First-principles data

| crystal | symmetry | theory | long-wavelength refractive index (mean over directions) |
|---|---|---|---|
| BeZnTe2 | P3m1 | PBEsol | 2.840 |